aqueous [Sc(NH3)(OH)(H2O)4]²⁺, octahedral, singlet | B3LYP-D4/C-PCM with 12 explicit outer waters | Sc–NH₃ distance (mean) 2.288 Å | average Sc–OH bond length 1.982 Å | mean Sc–O(water) bond distance 2.165 Å | number of H-bonds donated to outer-shell waters 8 | no. of H-bonds accepted from outer H₂O 2